DFT results

[r2SCAN on rescaled PBEsol geometries] Co (space group Fm-3m, #225), free-standing [110] NW (diameter 0.87 nm), 14 atoms per repeat (remark: a lower magnetic state may have been missed): largest atomic magnetic moment = 1.98 μB, lowest atomic magnetic moment (negative if opposed to the largest) = 1.85 μB, net sum of the atomic magnetic moments (per 14-atom cell) = 26.70 μB
[DFT (r2SCAN)] TiSi2 (space group P6222), cleavage on the (01-12) plane, C40 structure, cut between atomic planes 0.44 Å apart, with 1 Si per cell outermost on one side and 2 Si per cell on the other (remark: r2SCAN probably overstates the clean faces' magnetism): largest atomic magnetic moment (at a rigid opening of 1.4 Å) = 0.53 μB, largest atomic magnetic moment (at a rigid opening of 1.9 Å) = 0.66 μB, largest atomic magnetic moment (at a rigid opening of 2.6 Å) = 0.73 μB, largest atomic magnetic moment (at a rigid opening of 3.6 Å) = 0.74 μB, largest atomic magnetic moment (rigidly separated, far apart) = 0.74 μB
[PBEsol on rescaled r2SCAN geometries] ScAl (space group Pm-3m), free-standing 0.76 nm diameter [100] nanowire, 8 atoms per repeat, as Al4Sc4: largest atomic magnetic moment = 0.15 μB, lowest atomic magnetic moment (negative if opposed to the largest) = 0.00 μB, net sum of the atomic magnetic moments (per 8-atom cell) = 0.45 μB
[DFT (r2SCAN)] NiAl (space group Pm-3m), free-standing 0.72 nm thick (100) film, 5 atomic layers, both faces Al-terminated (remark: magnetic here, unlike the bulk, perhaps spuriously; another spin state competes): largest atomic magnetic moment = 0.04 μB, lowest atomic magnetic moment (negative if opposed to the largest) = 0.00 μB, net sum of the atomic magnetic moments (per 5-atom cell) = 0.14 μB
[DFT (r2SCAN)] TiAl (space group P4/mmm), free-standing 2.95 nm thick (110) film, indices of the four-atom cell, 21 atomic layers, both faces Al-terminated (remark: magnetic here, unlike the bulk, perhaps spuriously; functionals differ widely on its moments): largest atomic magnetic moment = 0.72 μB, lowest atomic magnetic moment (negative if opposed to the largest) = -0.29 μB, net sum of the atomic magnetic moments (per 21-atom cell) = 0.95 μB
[RPBE on rescaled r2SCAN geometries] HfSi2 (space group Cmcm), free-standing 0.92 nm diameter [100] nanowire, 15 atoms per repeat, as Hf5Si10 (remark: partly reconstructed from the ideal cut; its moments gain little, and may vanish with more k-points): largest atomic magnetic moment = 0.12 μB, lowest atomic magnetic moment (negative if opposed to the largest) = 0.00 μB, net sum of the atomic magnetic moments (per 15-atom cell) = 0.37 μB